Y3BiO3 [P-1], P substituting for O (site 3 of 3), 1 in 12 / r²SCAN+rVV10 / ΔE_sub: 4.14 eV